Simulation summary

## B2NP [Cm], uniaxial strain ∥ [010]: -0.75%
r2SCAN+D3(BJ) results
longest N–X distance (X = first-shell neighbor): 1.543 Å
average lateral strain: 0.120 %